Calculations on a Ga atom (bonded to 4 O; 3.52 Å from the defect) at an O vacancy holding two H (charge 0; as two H on metals; the missing O was bonded to 3 Ga; nearest metals Ga at 1.8 Å, Ga at 2.1 Å, Ga at 2.2 Å, Zn at 3.4 Å and Ga at 3.5 Å) in amorphous Ga-Zn oxide (Ga:Zn = 2:1) with LAK on r2SCAN geometries (remark: such values missed their lab check; a learned potential made the glass) yield a quadrupole interaction constant C_Q of the ⁷¹Ga nucleus of 29.6 MHz. With r2SCAN, we obtain for a Ga atom (bonded to 4 O; 3.92 Å from the defect) at an O vacancy with one H 3.7 Å away (charge -1; as H on metal; the missing O was bonded to 2 Ga and 1 Zn; the metals nearest to the vacant site are Zn at 1.4 Å, In at 1.9 Å, Zn at 2.3 Å, Ga at 3.0 Å and Zn at 3.3 Å) in a-In–Ga–Zn–O with cation ratio In:Ga:Zn = 1:1:2 (remark: such values missed their lab check; a learned potential made the glass; metals trap two of the electrons, and in HSE06 such forms are almost never as stable as charge +1) a quadrupole interaction constant C_Q of the ⁷¹Ga nucleus of 16.0 MHz and a η_Q of 0.46. With HSE06 on r2SCAN geometries, we obtain for a Ga atom (bonded to 4 O; 2.86 Å from the defect) at interstitial H (charge -1; as H on metal; nearest metals Zn at 1.6 Å, Zn at 1.8 Å, Ga at 2.9 Å, Zn at 3.2 Å and Zn at 3.3 Å) in amorphous Ga-Zn-O with Ga:Zn = 1:1 (remark: such values missed their lab check; a learned potential made the glass; usually not the lowest form at this charge; the sign means little, as η is near 1) a quadrupole interaction constant C_Q of the ⁷¹Ga nucleus of -11.2 MHz. With LAK on r2SCAN geometries, we obtain for a Ga atom (bonded to 4 O; 2.40 Å from the defect) at interstitial H (charge -1; as a hydroxyl; nearest metals Ga at 2.3 Å, Ga at 2.4 Å, Ga at 2.6 Å, Ga at 2.7 Å and Zn at 3.1 Å) in amorphous Ga-Zn-O with Ga:Zn = 5:1 (remark: such values missed their lab check; a learned potential made the glass; metals trap two of the electrons) a quadrupole interaction constant C_Q of the ⁷¹Ga nucleus of -34.9 MHz. With r2SCAN, we obtain for a Ga atom (bonded to 5 O at 1.86 to 2.02 Å) (the highest in coupling of 3 such) in amorphous In-Ga-O with In:Ga = 1:5 (sample 7, generated by quenching, no defect introduced) (remark: such values missed their lab check; a learned potential made the glass) a quadrupole interaction constant C_Q of the ⁷¹Ga nucleus of 13.5 MHz and a η_Q of 0.39. Calculations on a Ga atom (with a share of the trapped electrons; neighbours O at 1.87, 1.96 and 2.02 Å; nearest metal Ga at 2.53 Å; 5.79 Å from the defect) at interstitial H (charge -1; as a hydroxyl; nearest metals Ga at 2.5 Å, Ga at 2.5 Å, Ga at 2.7 Å, Ga at 2.9 Å and Ga at 3.1 Å) in amorphous Ga₂O₃ (a-Ga₂O₃) with LAK on r2SCAN geometries (remark: such values missed their lab check; a learned potential made the glass; metals trap two of the electrons; the sign means little, as η is near 1) yield a quadrupole interaction constant C_Q of the ⁷¹Ga nucleus of -24.3 MHz and a η_Q of 0.97. Calculations on a Ga atom (with a share of the trapped electrons; neighbours O at 1.90, 1.94 and 2.16 Å; nearest metal Ga at 2.62 Å; 3.17 Å from the defect) at interstitial H (charge -1; as a hydroxyl; nearest metals Ga at 2.5 Å, In at 2.6 Å, Ga at 2.8 Å, In at 2.9 Å and Ga at 2.9 Å) in amorphous In-Ga-O with In:Ga = 1:2 with LAK on r2SCAN geometries (remark: such values missed their lab check; a learned potential made the glass; metals trap two of the electrons, and in HSE06 such forms are almost never as stable as charge +1; includes a lasting rearrangement of the glass) yield a quadrupole interaction constant C_Q of the ⁷¹Ga nucleus of -37.7 MHz and a η_Q of 0.74. Calculations on a Ga atom (bonded to 4 O; 3.54 Å from the defect) at an O vacancy with one H 3.0 Å away (charge -1; as H on metal; the missing O was bonded to 2 Ga and 1 Zn; the metals nearest to the vacant site are Zn at 1.8 Å, In at 2.0 Å, In at 2.5 Å, Ga at 3.3 Å and Ga at 3.5 Å) in a-In–Ga–Zn–O with cation ratio In:Ga:Zn = 2:3:1 with r2SCAN (remark: such values missed their lab check; a learned potential made the glass; metals trap two of the electrons, and in HSE06 such forms are almost never as stable as charge +1; includes a lasting rearrangement of the glass) yield a quadrupole interaction constant C_Q of the ⁷¹Ga nucleus of 11.9 MHz and a η_Q of 0.79. With r2SCAN, we obtain for a Ga atom (bonded to 5 O; to 4 O without the defect; 2.32 Å from the defect) at an O vacancy with one H 6.8 Å away (charge +1; as H on metal; the missing O was bonded to 2 In, 1 Ga and 1 Zn; the metals nearest to the vacant site are Zn at 1.9 Å, In at 1.9 Å, Ga at 2.3 Å, In at 2.5 Å and In at 3.4 Å) in a-In–Ga–Zn–O with cation ratio In:Ga:Zn = 3:2:1 (remark: such values missed their lab check; a learned potential made the glass; includes a lasting rearrangement of the glass) a quadrupole interaction constant C_Q of the ⁷¹Ga nucleus of -24.2 MHz and a η_Q of 0.81. Calculations on a Ga atom (bonded to 4 O; 3.40 Å from the defect) at interstitial H (charge -1; as H on metal; nearest metals Ga at 1.6 Å, Zn at 2.7 Å, Ga at 3.1 Å, Ga at 3.2 Å and Zn at 3.3 Å) in a-In–Ga–Zn–O with cation ratio In:Ga:Zn = 1:4:1 with r2SCAN (remark: such values missed their lab check; a learned potential made the glass; usually not the lowest form at this charge) yield a quadrupole interaction constant C_Q of the ⁷¹Ga nucleus of -13.9 MHz and a η_Q of 0.55. Calculations on a Ga atom (bonded to 4 O; 3.49 Å from the defect) at interstitial H (charge -1; as H on metal; nearest metals Ga at 1.8 Å, Zn at 1.8 Å, Zn at 2.8 Å, In at 2.9 Å and Ga at 3.1 Å) in amorphous In-Ga-Zn oxide (In:Ga:Zn = 1:3:2) with HSE06 on r2SCAN geometries (remark: such values missed their lab check; a learned potential made the glass; usually not the lowest form at this charge) yield a quadrupole interaction constant C_Q of the ⁷¹Ga nucleus of -15.6 MHz. Calculations on a Ga atom (bonded to 4 O at 1.82 to 1.86 Å) in amorphous In-Ga oxide (In:Ga = 1:1) (defect-free, quenched sample 7) with HSE06 on r2SCAN geometries (remark: such values missed their lab check; a learned potential made the glass) yield a quadrupole interaction constant C_Q of the ⁷¹Ga nucleus of -12.1 MHz. Calculations on a Ga atom (bonded to 4 O; 3.49 Å from the defect) at an O vacancy (charge 0; the missing O was bonded to 4 In; nearest metals In at 1.8 Å, In at 1.9 Å, In at 2.4 Å, In at 2.5 Å and Ga at 3.5 Å) in amorphous In-Ga-O with In:Ga = 2:1 with HSE06 on r2SCAN geometries (remark: such values missed their lab check; a learned potential made the glass) yield a quadrupole interaction constant C_Q of the ⁷¹Ga nucleus of 24.1 MHz. With LAK on r2SCAN geometries, we obtain for a Ga atom (bonded to 4 O; 3.41 Å from the defect) at an O vacancy with one H 2.6 Å away (charge -1; as H on metal; the missing O was bonded to 2 In and 2 Zn; the metals nearest to the vacant site are In at 1.6 Å, In at 2.0 Å, Zn at 2.2 Å, Zn at 2.3 Å and Ga at 3.4 Å) in low-density a-InGaZnO₄ model with ρ = 5.24 g·cm⁻³ (remark: such values missed their lab check; a learned potential made the glass; metals trap two of the electrons, and in HSE06 such forms are almost never as stable as charge +1) a quadrupole interaction constant C_Q of the ⁷¹Ga nucleus of 23.8 MHz. With HSE06 on r2SCAN geometries, we obtain for a Ga atom (bonded to 4 O at 1.84 to 1.90 Å) in amorphous In-Ga-Zn oxide (In:Ga:Zn = 2:1:2) (defect-free, quenched sample 5) (remark: such values missed their lab check; a learned potential made the glass) a quadrupole interaction constant C_Q of the ⁷¹Ga nucleus of 24.2 MHz. With HSE06 on r2SCAN geometries, we obtain for a Ga atom (with a share of the trapped electrons; neighbours O at 1.91, 1.91 and 1.95 Å; nearest metal Ga at 2.48 Å; 1.52 Å from the defect) at an O vacancy (charge 0; the missing O was bonded to 1 In and 2 Ga; nearest metals Ga at 1.5 Å, Ga at 1.8 Å, In at 2.9 Å, In at 2.9 Å and Zn at 3.2 Å) in amorphous In-Ga-Zn oxide (In:Ga:Zn = 1:2:1) (remark: such values missed their lab check; a learned potential made the glass) a quadrupole interaction constant C_Q of the ⁷¹Ga nucleus of -25.3 MHz and a η_Q of 0.59.